formula, space group, theory, remark, net magnetic moment μ [μB/atom]
tetragonal ZnCaP2, P4/mmm, DFT (r2SCAN), -, 0.0
hexagonal SnEu2Cl6, P-62m, DFT (r2SCAN), the magnetic order is undecided, 1.6
ScNiGe, Pnma, DFT (r2SCAN), -, 0.0
YPt3H, R3m, DFT-PBEsol, -, 0.0
trigonal BaK5H2, P-3m1, r2SCAN+rVV10, -, 0.0
tetragonal MgTl2SiSe4, P4/nbm, r2SCAN+rVV10, -, 0.0
orthorhombic RhNaF4, Cmmm, DFT (r2SCAN), -, 0.0
GeP, P4/mmm, DFT (r2SCAN), -, 0.0
Cs2Mg4In2P3, I4/mmm, r2SCAN+rVV10, -, 0.0
Na2Au2Sn, R-3m, DFT-PBEsol, -, 0.0
trigonal ordered Na0.5Li1.5ZrN2, P-3m1, DFT (r2SCAN), -, 0.0
CaCl2, Pca21, DFT (r2SCAN), -, 0.0
rhombohedral Nb2RhAg3S6, R-3m, DFT (r2SCAN), -, 0.0
triclinic AlIBr4Cl4, P1, rev-vdW-DF2, -, 0.0
Ho3ScNb4C8, R-3m, DFT (r2SCAN), 4f moments left out, 0.0
tetragonal Li2SiAs2, I-42d, r2SCAN+rVV10, -, 0.0
hexagonal BeLi7B, P-6m2, DFT (r2SCAN), -, 0.0
W4B4C3, P63/mmc, DFT (r2SCAN), -, 0.0
LiBiS2, Fd-3m, DFT (r2SCAN), -, 0.0
Ba2SrTeO6, C2/m, DFT (r2SCAN), -, 0.0
triclinic NbO2Br2, P-1, r2SCAN+rVV10, -, 0.0
orthorhombic Cs2Se3, Cmc21, r2SCAN+rVV10, -, 0.0
orthorhombic Ir2YLaH4, Amm2, DFT (r2SCAN), -, 0.0
trigonal V2ZrO6Cl2, P-3m1, DFT (r2SCAN), -, 0.0
orthorhombic CuMgAs, Pnma, HSE06+D3, -, 0.0
orthorhombic Sn2GaLi, Imma, r2SCAN+rVV10, -, 0.0
orthorhombic Fe2LuB6, Immm, DFT (r2SCAN), -, 0.0
tetragonal PtLa2H4, I4/mmm, DFT (r2SCAN), -, 0.0
orthorhombic AlK2HTe2, Ibam, r2SCAN+rVV10, -, 0.0
orthorhombic bromine monochloride (BrCl), Cmcm, r2SCAN+D4, -, 0.0
tetragonal PtMg, P4/mmm, DFT (r2SCAN), -, 0.0
trigonal ScLu3S2Br4, P3m1, r2SCAN+rVV10, -, 0.0